DFT results

crystal, space group, system, functional, result
cubic ordered Mg₀.₇₅Zn₀.₂₅O, Pm3̄m, -, PBEsol+D3(BJ), volume 9.3 Å³ per atom
trigonal CdZn₂S₃, P3m1, "neutral vacant Zn site (site 1 of 4), relative to the pure elements, supercell of 36 atoms", PBE, formation energy 4.00 eV
orthorhombic TiNiSi₂(100) slab, Pmn2₁, thickness t = 5.7 Å, MACE-MPA-0 (machine-learned potential), surface energy 1.55 J/m²
rhombohedral ordered SnS₁.₇₅Te₀.₂₅, R3m, "neutral Sn interstitial, periodic cell with 24 atoms", PBEsol, largest shift of a host atom 0.156 Å